First-principles data

r2SCAN+rVV10 with HSE06 band edges run on cubic SrSe(100)/SiO₂(001) [I4̄2d] finished: ΔEv (SrSe relative to SiO₂) = 3.95 eV, ΔEc (SrSe relative to SiO₂) = -0.938 eV
r2SCAN+rVV10 with HSE06 band edges run on trigonal Cs₂PtC₂(112̄0)/monoclinic BiVO₄(010) finished: ΔEv (Cs₂PtC₂ relative to BiVO₄) = 2.42 eV, ΔEc (Cs₂PtC₂ relative to BiVO₄) = 0.799 eV
r2SCAN+rVV10 with HSE06 band edges run on cubic SrZrO₃(110)/cubic Ge(110), fit 2 finished: ΔEv (SrZrO₃ relative to Ge) = -4.05 eV, ΔEc (SrZrO₃ relative to Ge) = 0.124 eV
r2SCAN+rVV10 with HSE06 band edges run on cubic CaTe(100)/trigonal SiO₂(011̄1) finished: ΔEv (CaTe relative to SiO₂) = 4.08 eV, ΔEc (CaTe relative to SiO₂) = -1.76 eV
r2SCAN+rVV10 with HSE06 band edges run on cubic SnTe(111)/monoclinic Ba₂Bi₂O₅(101̄) finished: ΔEv (SnTe relative to Ba₂Bi₂O₅) = 2.81 eV, ΔEc (SnTe relative to Ba₂Bi₂O₅) = 0.331 eV
r2SCAN+rVV10 with HSE06 band edges run on I41/a AgTcO4(001) on Fd-3m Si(100) finished: ΔEv (AgTcO₄ relative to Si) = -2.01 eV, ΔEc (AgTcO₄ relative to Si) = -0.613 eV
r2SCAN+rVV10 with HSE06 band edges run on F-43m CdTe(110) on Pnma BaCu2Se2(100) finished: ΔEv (CdTe relative to BaCu₂Se₂) = -0.121 eV, ΔEc (CdTe relative to BaCu₂Se₂) = -0.520 eV
r2SCAN+rVV10 with HSE06 band edges run on GaSe(0001) [P6₃/mmc]/tetragonal TeO₂(110) finished: ΔEv (GaSe relative to TeO₂) = 0.635 eV, ΔEc (GaSe relative to TeO₂) = -1.70 eV
r2SCAN+rVV10 with HSE06 band edges run on cubic CaO(100)/trigonal SiO₂(011̄1) finished: ΔEv (CaO relative to SiO₂) = 2.14 eV, ΔEc (CaO relative to SiO₂) = -0.412 eV
r2SCAN+rVV10 with HSE06 band edges run on tetragonal CuAlS₂(101)/cubic BaSnO₃(110), fit 2 finished: ΔEv (CuAlS₂ relative to BaSnO₃) = 2.49 eV, ΔEc (CuAlS₂ relative to BaSnO₃) = 3.04 eV
r2SCAN+rVV10 with HSE06 band edges run on rhombohedral MoS₂(0001)/half-Heusler LiAlSi(110) finished: ΔEv (MoS₂ relative to LiAlSi) = -0.858 eV, ΔEc (MoS₂ relative to LiAlSi) = 0.0888 eV
r2SCAN+rVV10 with HSE06 band edges run on P63/mmc AgCoO2(0001) on P42/mbc SeO2(100) finished: ΔEv (AgCoO₂ relative to SeO₂) = 1.14 eV, ΔEc (AgCoO₂ relative to SeO₂) = -1.08 eV